DFT results

| Formula | Symmetry | Case | Functional | Result |
|---|---|---|---|---|
| lead(II) telluride (PbTe) | P63/mmc | under uniaxial strain of +0.8% in the [11-20] direction | DFT-PBEsol | strain energy 0.234 meV atom⁻¹; applied uniaxial stress (σ > 0 for tension) 0.274 GPa |
| MgCd3S2Se2 | R3m | +2% isotropic strain within the (0001) plane | DFT-HSE06 | strain along the (0001) plane normal -1.567 % |